Compound  Symmetry  lab value  Method  Remark  Longitudinal sound speed in the polycrystalline material [km/s]  Polycrystalline transverse sound velocity [km/s]  Debye temperature from elastic constants [K]
half-Heusler PtScSb  F-43m  -  DFT-r2SCAN  -  4.678  2.540  303.9
Hf5ZrC  Cm  -  DFT-PBEsol  -  4.207  2.371  290.8
wurtzite GaP  P63mc  GaP (F-43m): longitudinal speed of sound = 6.33 km/s, transverse speed of sound = 3.75 km/s; GaP (zincblende, F-43m): Debye temperature = 445 K  DFT-PBEsol  -  6.093  3.552  431.7
SnRbK3GeAs4  P1  -  DFT-PBEsol  -  2.978  1.521  159.0
CoMnLa2Si6  Amm2  -  DFT-PBEsol  doubtful: it relaxed to a cell whose proportions differ from the given one's by over 8%  6.250  3.609  467.0
PtRu4Ti  F-43m  -  SevenNet-l3i5 (machine-learned potential)  -  5.088  1.704  232.4
Sc3Na2KSe6  Cm  -  DFT-PBEsol  -  4.367  2.451  282.5
WMoSi  Pmmn  -  DFT-PBEsol  -  6.083  3.342  453.0
In2NiPd  Fm-3m  -  PET-OMAD-S (machine-learned potential)  -  4.106  1.797  239.0
AlGa3P2Sb2  Pmm2  -  DFT-HSE06  -  5.213  3.046  346.5
AlZn3Y2  Cm  -  DFT-PBEsol  -  4.969  2.916  357.6
MoCrV3  Cmcm  -  DFT-PBEsol  -  6.160  2.505  359.4
TaMoGe2Si2  C2/m  -  DFT-PBEsol  -  6.530  4.063  545.6
B3PAsSb  Imm2  -  vdW-DF  -  7.387  4.800  631.1
PbSnNi6  Cmmm  -  DFT-PBEsol  -  4.858  2.331  333.7
In2Ga2NAs3  Cm  -  PET-OMAD-S (machine-learned potential)  -  4.501  2.460  292.4
La3Ca3AsP2S3  Cm  -  DFT-PBEsol  -  5.215  3.036  341.8
BiCs4Sb3N4  Cm  -  DFT-PBEsol  -  2.041  1.133  114.1
PdSbSe  Pmn21  -  DFT-PBEsol  -  4.216  1.931  231.8
NbWMo2  F-43m  -  PET-OMAD-S (machine-learned potential)  -  5.399  2.653  352.8
GaCsTe2  P4_2/m  -  DFT-PBEsol  -  1.707  0.909  81.13
BGaAl3As5  Imm2  -  DFT-PBEsol  -  5.727  3.266  392.7
Ac2LaNa3Te6  C2/m  -  DFT-PBEsol  -  2.909  1.646  166.8
Al2Ga2Sr2Te5S3  P1  -  DFT-PBEsol  -  3.313  1.906  205.8